Computed values

We ran r2SCAN+SOC on SrPdIn4 (Cmcm, orthorhombic) and found that its formation energy is -0.55 eV/atom.